hydroxylated α-cristobalite SiO₂(101) (4.9 OH/nm², single silanols), etch step (*CH2)Si(CH3)3 + H2O(g) → *CH3 + Si(CH3)3(OH)(g) (H2O breaking the last Si-C back bond), 1.63 nm² cell by RPBE//r2SCAN+rVV10 (remark: not checked against measurements) → energy of adsorption before reaction (negative = favourable) -0.25 eV, energy of reaction for infinitely separated reactants and products -1.14 eV, final-state energy relative to the separated reactants (products still adsorbed) -1.05 eV, energy required to desorb the volatile reaction product -0.10 eV
Ge(001)-(2×1):H surface, apart from the reacting sites, reaction SiH2Br2(g) → SiH2Br* + Br* (dissociative adsorption) at the two atoms of one dimer (bare Ge and bare Ge), 2.56 nm² cell by HSE06-D3(BJ)//r2SCAN+rVV10 (remark: not checked against measurements) → ΔE_ads before reaction (negative if bound) -0.62 eV, energy of reaction, from isolated reactants to product -1.99 eV